β-silicon nitride, vacant silicon site (Va_Si), charge -3, spin 1/2, about Cs symmetry, nucleus: N with 2 Si at 1.66 Å, 2.64 Å from the atom with the most spin; HSE06; a_iso(¹⁴N) 41.2 MHz; dipolar hyperfine coupling T of ¹⁴N (A∥ = A_iso + 2T) 6.71 MHz; e²Qq/h (¹⁴N) -1.79 MHz; EFG asymmetry parameter η 0.08; site spin magnetisation (Voronoi-cell integration) 0.137 electrons; s-projected spin magnetization within the atom's PAW sphere 0.015 electrons